Simulation summary

F on N's site with added H near the interface of Si3N4 on the polar faces of GaN, 6.1 Å inside GaN from interface 1, Si3N4/GaN on the (0001) Ga face by DFT-HSE06 (remark: one site in one model; a metastable level; this method missed its lab check) → E(+3/+2) − E_V, with E_V of GaN 2.52 eV, E(+2/+1) − E_V, with E_V of GaN 0.83 eV
Ga3≡N• dangling bond near the HfO2/GaN(0001) interface, 1.3 Å inside GaN from interface 2, HfO2/GaN on the (000-1) N face by DFT-HSE06 (remark: one site in one model; this method failed its lab check on Si and SiC) → E(0/-1) − E_V, with E_V of GaN 1.14 eV
Ga dangling bond (backed by three N) with added SH near the interface of Al2SiO5 on GaN(0001), 0.8 Å inside GaN from interface 1, Al2SiO5/GaN on the (0001) Ga face by DFT-HSE06 (remark: one site in one model; a metastable level; a lower structure may be missing; the passivant also bonds to other atoms; a nearby site is lower; a lower state of another sort isn't counted; includes a wider rearrangement of the stack; its depth differs with its charge; this method missed its lab check) → E(+2/+1) − E_V, with E_V of GaN 2.91 eV